Calculated properties

CH2C(CH)O(ads) → CHC(CH)O(ads) + H(ads) on the Ru(10-15) surface by rev-vdW-DF2 (remark: not checked against measurements) -> ΔrE for separately adsorbed species 0.04 eV
orthorhombic Ni2Si (dinickel silicide) (space group Pnma), Ni interstitial, Ni-Ni split interstitial at an Ni site, axis close to ⟨001⟩ by DFT-r2SCAN -> Ω_rel (supercell size: 144 sites) 16.4 Å^3, Bader charge on the interstitial Ni atom -0.93 e
Hf(OiPr)4 adsorbed on amorphous HfO2 with 6.7 OH per nm², adsorbed without dissociation, 0.42/nm² by rev-vdW-DF2//r2SCAN+rVV10 (remark: not checked against measurements; one small patch, and a learned potential made the glass; counts from the monomer, though the vapour can be largely dimers) -> adsorption energy E_ads (negative = exothermic) -2.82 eV
diamond cubic elemental silicon, substitutional Ga adjacent to substitutional Ga, charge -1, spin 1/2, about D3d symmetry, nucleus: Si with 4 Si at 2.35 to 2.36 Å, 5.87 Å from the atom with the most spin, mean of 6 alike by DFT-HSE06 (remark: the isotropic part lacks core polarization) -> ²⁹Si a_iso -7.64 MHz, ²⁹Si dipolar hyperfine coupling T (A∥ = a_iso + 2T) -1.57 MHz
F_Ti in Ti(0001) (site depth 2.2 Å), F shifts off the site during geometry optimization by BEEF-vdW on rescaled rev-vdW-DF2 geometries (remark: the same calculation in rev-vdW-DF2 missed its lab check on pure metals; magnetic, but relaxed without spin; metastable, as a structure with a displaced host atom lies over 1 eV lower) -> F_Ti defect formation energy with chemical potentials fixed by gas-phase HF minus ½ H2 for F and the elemental solid for Ti 0.87 eV, segregation energy E_seg with respect to the same type of site at a depth of 4.5 Å (negative if this site is favoured) 0.30 eV
W(110) surface, no adsorbates or surface termination groups, reaction EtSH → SEt* + H* (dissociative adsorption), periodic surface cell, 1.13 nm² by r2SCAN+rVV10 (remark: not checked against measurements) -> E_ads before reaction (negative = bound) -2.02 eV, reaction energy with the separated reactants as the zero of energy, to the product -3.70 eV
SiI3* dissociation to SiI2* and I* on C54-phase TiSi2(131) with mixed Si/Ti termination (indexed with a < b < c) by harmonic transition-state theory on rev-vdW-DF2 (remark: this method missed its lab check on barriers; the path may rise further; the barrier may be far too high, as the path may not begin at the reactant's lowest pose; only an estimate, as no saddle converged; further bonds break past the saddle) -> lg(k_fwd/s⁻¹) at 200 °C 8.3, lg(k_fwd/s⁻¹) at 300 °C 9.0, lg(k_fwd/s⁻¹) at 400 °C 9.5, log10 of the reverse reaction rate per site in s⁻¹ at unit coverages and 300 °C 6.0
wurtzite GaN (space group P63mc), Mn on Ga's site, charge 0, spin 2, about C3v symmetry by PBEsol on HSE06 geometries -> total net spin on gallium atoms 0.16 electrons, total net spin on manganese atoms 3.54 electrons, total net spin on nitrogen atoms 0.31 electrons
gas-phase dissociative electron attachment e⁻ + PtMe2(cod) → PtMe(cod) + CH3⁻, cod: 1,5-cyclooctadiene by ωB97M-V//ωB97X-D3(BJ) (remark: not checked against measurements) -> thermochemical onset at 0 K 2.99 eV
orthorhombic molybdenum monoboride by r2SCAN+SOC + Boltzmann transport (remark: the same calculation in r2SCAN missed its lab check) -> electron-phonon resistivity at 295 K along [100] 16.2 uOhm cm, electron-phonon resistivity at 295 K along [010] 12.5 uOhm cm, ρph along the c axis at 295 K 10.6 uOhm cm, phonon-limited electrical resistivity at 295 K, averaged over directions 12.7 uOhm cm
the reaction PH* → H* + P* on Ni/Si-terminated NiSi(111) by optB88-vdW//rev-vdW-DF2 (remark: the same calculation in rev-vdW-DF2 missed its lab check) -> Ea from the adsorbed reactant 0.19 eV
Cu2O(100) with 5.6 bridging OH per 100 Å² (model for the native oxide on copper), reaction Si(nPr)(OMe)3 → Si(nPr)(OMe)2* + OMe* (Si(nPr)(OMe)3 = trimethoxy(propyl)silane), simulation cell cross-section 1.43 nm² by r2SCAN+rVV10 (remark: not checked against measurements; a product has no bond to the surface, and might desorb) -> energy change from isolated reactants to adsorbed products, surface annealed -1.23 eV
gas-phase reaction ZrCl2(OH)2 → ZrCl2(OH) + OH by r2SCAN-D4//PBE0-D3(BJ) (remark: not checked against measurements) -> bond dissociation enthalpy at 298 K 514.3 kJ/mol
missing oxygen atom in a low-density amorphous InGaZnO4 network of 4.75 g/cm³ by DFT-r2SCAN (remark: a learned potential made the glass; not checked against measurements) -> site-to-site standard deviation of the minimum single-hop vacancy migration barrier, q = +2 0.34 eV
Nb(110) with 3.3 Cl per nm² on its terrace, etch step *NbO + *Cl → NbOCl(g) (the Nb is an adatom, and takes Cl from the terrace), 1.23 nm² cell by RPBE//r2SCAN+rVV10 (remark: not checked against measurements; its electronic state is in doubt) -> energy change of the surface reaction up to the adsorbed products, without desorption 0.22 eV, reaction energy to the adsorbed product in its lowest form found -0.12 eV
cubic RuTi (space group Pm-3m), Al diffusion via vacancies, Ru-substitutional, in a pair with V_Ru, rich limits at Δμi = 0 or zero vacancy formation energy, whichever is reached first, without other compounds by optB86b-vdW on r2SCAN geometries (remark: the same calculation in r2SCAN missed its lab check; a structure wasn't relaxed in its final electronic state; an upper bound; diffusion in real samples may be far faster) -> diffusion activation energy at the equilibrium vacancy concentration under Ru-rich conditions 6.73 eV, diffusion activation energy at the equilibrium vacancy concentration under Ti-rich conditions 5.20 eV
substrate-free ZrO2 film 8 cation layers thick, cut parallel to the (010) plane of the non-polar Pbcn crystal, bare slab, Miller indices for a 5.0 × 5.6 × 5.2 Å cell by one-shot HSE06 on r2SCAN+rVV10 orbitals and geometries (remark: not checked against measurements; the Pbcn crystal isn't quite a minimum; the film left that phase as it relaxed, and what it became depends on the search; the k-mesh can miss a band edge) -> IP (average of both sides) 8.27 eV, depth of the conduction band minimum below the vacuum level, averaged over both faces 3.08 eV, theoretical band gap Eg (counting any surface states) 5.2 eV
conversion of adsorbed CH2CHCH2 and adsorbed oxygen into adsorbed CH2CHCH and adsorbed OH on Ir(211) by r2SCAN+rVV10//rev-vdW-DF2 (remark: not checked against measurements) -> ΔrE for separately adsorbed species 0.17 eV
the reaction Cu(hfac)(vtms)* → Cu(CF3C(O)CC(CF3)O)(vtms)* + H* on Al-terminated θ-CuAl2(001) precovered with 15.9 Al per nm², 1.83 nm² cell, hfac: hexafluoroacetylacetonate, vtms: vinyltrimethylsilane, SiC5H12 by optB88-vdW//rev-vdW-DF2 (remark: the same calculation in rev-vdW-DF2 missed its lab check on clean surfaces' barriers; the barrier may be far too high, as the path may not begin at the reactant's lowest pose; the clean surface was searched harder than the layer) -> transition-state destabilization relative to the clean surface, both energies referenced to the gas (positive = less stable) 1.41 eV
O2 molecule at an interstitial site in amorphous InGaZnO with an In:Ga:Zn ratio of 1:3:6, next to a cavity, relaxed structure at charge 0: triplet O2 bound to Zn through one O at 2.43 Å, second O not metal-bound by DD-PBE0 (remark: a learned potential made the glass; not checked against measurements, and a related check on crystals missed; one site in one model) -> Ec − ε(0/-2) 1.11 eV, Ec − ε(0/-1) 1.41 eV, Ec − ε(-1/-2) 0.81 eV
bare RuAl(110), surface Ru atom (bonded to 6 Al and 4 Ru, and to N of the adsorbate; 0.1 Å above the adsorbate-free surface's top heavy atom) beside intact adsorbed NH3, coverage 1.00 per nm² by r2SCAN on r2SCAN+rVV10 geometries -> initial-state Bader charge of Ru (no core hole) -1.51 e, final-state partial charge on Ru from Bader analysis, including the charge of the core hole -1.37 e
isolated neutral K–V diatomic system, most stable electronic state found, E = 0 for the dissociated atoms by scalar-relativistic LDA (remark: not checked against measurements) -> interaction energy at a separation of 0.5 Å 886.1 eV, interaction energy at a separation of 0.6 Å 522.8 eV, interaction energy at a separation of 0.7 Å 309.6 eV, interaction energy at a separation of 0.8 Å 181.5 eV, interaction energy at a separation of 0.9 Å 113.6 eV, interaction energy at a separation of 1 Å 75.49 eV
[V(OH)(H2O)5]⁺ in aqueous solution, oct., spin mult. 4 by B3LYP-D4/C-PCM with 12 explicit outer waters -> V–O(H) bond length (avg.) 2.116 angstrom, average V–Ow bond distance 2.191 angstrom, mean number of hydrogen bonds accepted from the solute by outer-shell water molecules 10.3, average number of H-bonds accepted from outer-shell waters 6
dissociative ionization of gas-phase MnBr(CO)5 by electron impact to give Mn(CO)5⁺ + Br + 2e⁻ by ωB97M-V//ωB97X-D3(BJ) (remark: not checked against measurements; far from the other functionals) -> thermochemical onset at 0 K 9.95 eV
clean GaAs(110) surface, surface Ga atom (bonded to 3 As, and to N of the adsorbate; 0.2 Å below the adsorbate-free surface's top heavy atom) beside intact adsorbed SiMe3(NMe2), θ = 0.74 nm⁻² by PBEsol ΔSCF on r2SCAN+rVV10 geometries (remark: its lab check passed, but had no case like this) -> Ga 2p3/2 BE shift from the substrate signal 0.10 eV
cubic C (carbon) (space group Fd-3m), N substituting for C at the (111) coherent twin boundary, q = 0, including its carrier, as in heavily doped material by DFT-r2SCAN (remark: not checked against measurements) -> segregation energy at the site closest to the fault plane (negative = bound) -0.051 eV, segregation energy at the lowest-energy site near the fault (negative = bound) -0.116 eV
amorphous multicomponent oxide with In, Ga and Zn cations in a mole ratio of 1:1:2, Zn atom (bonded to 4 O; 3.59 Å from the defect) at interstitial H (charge +1; as a hydroxyl; nearest metals Zn at 2.3 Å, Zn at 2.5 Å, Ga at 2.5 Å, In at 2.9 Å and Ga at 3.0 Å) by LAK on r2SCAN geometries (remark: such values missed their lab check; a learned potential made the glass; the sign means little, as η is near 1) -> C_Q(⁶⁷Zn) 23.4 MHz
orthorhombic Si2N2O (disilicon dinitride oxide) (space group Cmc21), H interstitial adjacent to a Si vacancy, most stable geometry for each charge state by DD-r2SCAN (remark: the supercell may bias an open shell's anisotropy; not checked against measurements) -> min eig(Pij), elastic dipole tensor, q = -2, EF − E_VBM = 0 (positive for expansion) 1.1 eV, second-largest principal value of the elastic dipole tensor Pij at q = -2 with the Fermi level at the valence band edge (positive sign for expansion) 8.7 eV, maximum eigenvalue of the elastic dipole tensor Pij for q = -2 and EF = E_VBM (positive = expansive) 12.6 eV
Si dangling bond back-bonded to three O atoms near the interface of SiO2 on Si0.5Ge0.5(001) strained to Si, 3.6 Å into the amorphous SiO2 from interface 2, total charge 0, reaction: Si• + H2 → Si-H + H by LC-ωPBE (remark: one path at one site in one model; the same calculation in HSE06 missed its lab check) -> energy change from the isolated neutral dangling bond and gaseous H2 to the initial state 0.04 eV, saddle-point energy relative to the neutral dangling bond and H2 at infinite separation 0.56 eV, EFS − E(DB⁰) − E(H2, gas) 0.29 eV, ΔE_rxn (separated reactants → separated products) 0.26 eV
amorphous SiO2 with 4.1 OH per nm², etch step (*O)2SiF(OH) + HCl(g) → (*O)SiClF(OH) + *OH (HCl breaking the Si-O back bond), at a site where one Si atom starts bonded to F at 1.59, O at 1.59, O at 1.61, O at 1.63 Å, 1.45 nm² cell by ωB97M-V//r2SCAN+rVV10 with a CCSD(T) cluster correction (remark: r2SCAN+rVV10 missed its lab check on barriers; one patch of a glass that a learned potential made; one site of one small amorphous model; the reference surface relaxed to a lower form; the surface is metastable, as it has a lower form) -> reaction barrier with respect to the adsorbed reactant 1.44 eV, transition state energy with respect to the separated reactants 1.03 eV, activation energy of the reverse reaction 0.64 eV
aqueous conversion of [Cd(H3SiO4)(H2O)5]⁺ (octahedral, singlet, ligand bound by 1 O, protonated at O ×3) to [Cd(H3SiO4)(H2O)6]⁺ (pentagonal bipyramidal, singlet, ligand bound by 1 O, protonated at O ×3), balanced by liquid water; ligand, in any protonation state: silicate by r2SCAN-D4/SMD//B3LYP-D4 with no outer waters (remark: not checked against measurements) -> ΔG° at 25 °C 13.8 kJ/mol
single Sb atom on freestanding 1T-HfS2 monolayer with one S vacancy in the top S layer, adsorbed state for incidence from below by r2SCAN+rVV10 -> Bader partial charge of antimony 0.30 e, minimum Sb–S separation 2.44 angstrom, minimum Sb–Hf separation 3.03 angstrom